## amorphous In-Ga-Zn oxide (In:Ga:Zn = 1:2:1), Ga atom (neighbours O at 1.84, 1.90 and 1.96 Å; nearest metal Zn at 3.18 Å; 1.79 Å from the defect) with the most spin in its sphere at an O vacancy holding one H (charge 0; as H on metal; the missing O was bonded to 1 In, 1 Ga and 1 Zn; nearest metals Ga at 1.8 Å, Zn at 2.2 Å, In at 2.5 Å, Zn at 3.2 Å and Ga at 3.2 Å)
r2SCAN results
remark: not checked against measurements; a learned potential made the glass; this method's Ga and In couplings were 30 to 70% too small in two measured radicals; the isotropic part lacks core polarization; this form is never the stable one in HSE06
isotropic hyperfine coupling a_iso of gallium-69: 2864 MHz
⁶⁹Ga hyperfine tensor principal component with the smallest absolute value: 2804 MHz
⁶⁹Ga hyperfine principal value (intermediate in magnitude): 2804 MHz
⁶⁹Ga HFC tensor principal value of greatest magnitude: 2986 MHz

## reaction Si2Cl6* → SiCl2SiCl3* + Cl* on Si-terminated CoSi2(111) precovered with 2.7 Me-amd per nm², 1.49 nm² cell, Me-amd: N,N'-dimethylacetamidinate
RPBE//rev-vdW-DF2 results
remark: the layer has a lower arrangement that the search missed; the barrier may be too low, as DFT didn't follow the whole path; the reactant is unbound in this method, so this means little
transition-state energy relative to the adsorbed reactant: 0.39 eV

## gaseous Ru(C2H4)(CO)4, name: tetracarbonyl(ethylene)ruthenium
r2SCAN-D4//ωB97X-D3(BJ) results
remark: not checked against measurements
adiabatic EA with the anion optimized to a complex of weakly interacting fragments: 0.99 eV
anion VDE (anion is a weakly bound complex of fragments): 2.62 eV

## gas-phase insertion pathway from RhCl3 + SiHCl to Rh(SiHCl2)Cl2
ωB97X-D3(BJ) results
remark: a ground state's spin is unsure
S(TS) − ΣS(isolated starting reactants) at 298 K and 1 bar for step 2 of 2 on the singlet path: -180.8 J/(mol K)
zero-point correction to the barrier measured from the separated reactants for step 2 of 2 on the singlet pathway: 11.6 kJ mol⁻¹

## SnS-type monolayer of Sn2SeTe (Sn and Se above, Sn and Te below), in a form with no polar shift, on its own relaxed lattice
PBEsol results
remark: not checked against measurements
total-energy difference E − E(polar): 9.53 meV per 4-atom cell

## Zn4SeS3 [P-43m], Zn-site Sr (Sr_Zn), an ordered alloy, with the pure elements as reservoirs
HSE06 results
remark: not checked against measurements
defect formation energy at mid-gap: -0.87 eV
defect charge state q (EF at midgap): 0.00 e
defect formation energy of the 0 charge state for EF at the valence band edge: -0.87 eV

## In-Zn-O in the amorphous phase (In:Zn at. ratio 5:1), In atom (with a share of the trapped electrons; neighbours O at 2.09, 2.19, 2.27 and 2.56 Å; nearest metal In at 3.20 Å; 1.71 Å from the defect) at an O vacancy with one H 3.4 Å away (charge -1; as H on metal; the missing O was bonded to 3 In and 1 Zn; the metals nearest to the vacant site are In at 1.7 Å, In at 2.0 Å, In at 2.4 Å, In at 2.5 Å and Zn at 3.7 Å)
HSE06 ΔSCF on r2SCAN geometries results
remark: not checked against measurements; a learned potential made the glass; the structure isn't a minimum in HSE06; it may ionize in a larger cell; metals trap two of the electrons, and in HSE06 such forms are almost never as stable as charge +1; without the cell's charged background, about 0.2 eV higher per unit of positive charge
In 3d XPS binding energy shift vs. the mean over In atoms in the defect-free film: -0.39 eV

## second intermediate in the aqueous cleavage of the Zn-O bond of Zn(OH)(H2O)2-OSn(OH)3 (a cluster model of an oxide of In, Ga, Zn or Sn, such as IGZO or ITO) by HF2⁻, 3 further explicit waters, etchant at 1 mol/L, a path on which the metal first binds the new group; at this point: with the bond whole and a new group other than water on the metal
ωB97M-V/SMD//B3LYP-D4 results
Wiberg index of the scissile Zn–O bond to the leaving group: 0.14

## α-cristobalite SiO2(101) surface with 4.9 single silanol groups per nm², surface O atom (bonded to Si, and to Si of the adsorbate; 0.3 Å below the adsorbate-free surface's top heavy atom) beside the adsorbed product of the step O-SiH3* + H2O2 → O-SiH2(OOH)* + H2 (earlier: SiH3(NiPr2) binds at O-H and loses NiPr2 as HNiPr2), coverage 0.61 per nm²
r2SCAN+rVV10 results
remark: the product may have lower forms
bond distance R(O–Si): 1.61 Å
distance from surface O to the bonded Si atom of the adsorbate: 1.62 Å

## aminated monoclinic HfO2(001), with 3.8 bridging NH2 and 3.8 bridging OH per nm², then modified (NH2 replaced by Br: 2.8 per nm²), recoil ejection of Br from the surface, kick along the outward normal to the Br atom, which has 2 Br-Hf bonds to the surface and lies 0.15 Å below the highest atom, 1.06 nm² cell at 0 K, one trajectory after a recoil of 5.984 eV
r2SCAN molecular dynamics results
Br kinetic energy perpendicular to the surface at 14.8 fs: 5.41 eV
Br kinetic energy perpendicular to the surface at 28.3 fs: 4.67 eV
Br kinetic energy perpendicular to the surface at 43.3 fs: 3.97 eV
Br kinetic energy perpendicular to the surface at 61.3 fs: 3.35 eV
Br kinetic energy perpendicular to the surface at 79.3 fs: 2.90 eV
Br kinetic energy perpendicular to the surface at 98.8 fs: 2.52 eV

## NH2/NH-terminated β-Si3N4(0001) (6.0 NH2/nm², 6.0 NH/nm²), etch step (*N)2(*NH)SiBr + H2O(g) → (*N)2(*NH)Si(OH) + HBr(g) (H2O replacing Br), 1.50 nm² cell
r2SCAN+rVV10 results
remark: not checked against measurements
pre-reaction adsorption energy (negative = favorable): -0.55 eV
net energy change from isolated reactants to isolated products: 0.01 eV
energy of reaction for the most favourable site examined, with reactants and products at infinite separation: -0.34 eV
energy of reaction from infinitely separated reactants to surface-bound products prior to desorption: -0.46 eV

## antiparallel bilayer of CdCl2 on HfSe2 with its upper layer shifted 5/6 of the cell's long diagonal from AbC CbA stacking, sites lettered from the bottom, anions in capitals, strained to a common lattice, AbC AcB is at 1/3
r2SCAN+rVV10 results
remark: not checked against measurements
stacking energy ΔE_stack relative to the AbC AcB registry: 42.82 meV per unit cell
vertical separation between the closest atomic planes of neighboring layers: 3.471 Å
potential step (top vacuum minus bottom vacuum): 58.8 mV